{"compound": "β-ZrF4(100)", "system": "reaction ZrBr2* + F* + SiBr4(g) → ZrBr3* + SiFBr3(g) at a top Zr atom (originally bonded to 6 F), 1.54 nm² cell", "method": "ωB97M-V//r²SCAN+rVV10", "remark": "not checked against measurements; a state may be metastable", "reaction energy of the ligand's uptake [eV]": 0.10}
{"compound": "fluorinated rutile SnO2(110), with 9.3 F per nm²", "system": "reaction Sn* + F* + SiCl4(g) → SnCl* + SiFCl3(g) at a top Sn atom (originally bonded to 5 O and 1 F), 1.29 nm² cell", "method": "r²SCAN+rVV10", "remark": "not checked against measurements; sensitive to the slab's thickness", "reaction energy of the ligand's uptake [eV]": -0.77}
{"compound": "HfO2(-111) (monoclinic, fluorinated surface, 18.3 F/nm²)", "system": "reaction HfCl* + F* + SiCl4(g) → HfCl2* + SiFCl3(g) at a top Hf atom (originally bonded to already come out onto the surface, 6.3 Å from its site, and has 6 F), surface: rebuilt, cell area: 1.31 nm²", "method": "rev-vdW-DF2//r²SCAN+rVV10", "remark": "not checked against measurements; the surface has many rebuilt forms, and lower ones may exist; the surface is metastable, as it has a lower form", "reaction energy of the ligand's uptake [eV]": -0.22}
{"compound": "bare a-HfO2", "system": "reaction Hf(tfac)2* + Htfac(g) → Hf(tfac)3* + H* (on O) (tfac = trifluoroacetylacetonate) at a top Hf atom (originally bonded to 5 O), simulation cell with a 1.19 nm² cross-section parallel to the surface", "method": "rev-vdW-DF2//r²SCAN+rVV10", "remark": "not checked against measurements; a state may be metastable; crowded by its periodic images; one patch of a glass that a learned potential made", "reaction energy of the ligand's uptake [eV]": -0.84}
{"compound": "(01-12) surface of α-AlF3 at its pentacoordinate site", "system": "reaction AlBr* + F* + HBr(g) → AlBr2* + HF(g) at a top Al atom (originally bonded to 5 F), simulation cell with a 1.92 nm² cross-section parallel to the surface", "method": "RPBE//r²SCAN+rVV10", "remark": "not checked against measurements; a state may be metastable", "reaction energy of the ligand's uptake [eV]": 0.91}
{"compound": "MgF2(110)", "system": "reaction Mg(CH3)* + F* + Al(CH3)3(g) → Mg(CH3)2* + AlF(CH3)2(g) at a top Mg atom (originally bonded to 5 F), 1.58 nm² cell", "method": "r²SCAN+rVV10", "remark": "not checked against measurements; a state may be metastable", "reaction energy of the ligand's uptake [eV]": 1.47}
{"compound": "ScF3(100) surface at its five-coordinated site", "system": "reaction Sc* + F* + SiCl4(g) → ScCl* + SiFCl3(g) at a top Sc atom (originally bonded to 5 F), simulation cell with a 1.62 nm² cross-section parallel to the surface", "method": "HSE06-D3(BJ)//r²SCAN+rVV10", "remark": "not checked against measurements", "reaction energy of the ligand's uptake [eV]": -0.39}
{"compound": "a-ZrF4", "system": "reaction Zr* + F* + CH4(g) → Zr(CH3)* + HF(g) at a top Zr atom (originally bonded to 6 F), simulation cell with a 1.39 nm² cross-section parallel to the surface", "method": "RPBE//r²SCAN+rVV10", "remark": "not checked against measurements; one site of one small amorphous model", "reaction energy of the ligand's uptake [eV]": 2.35}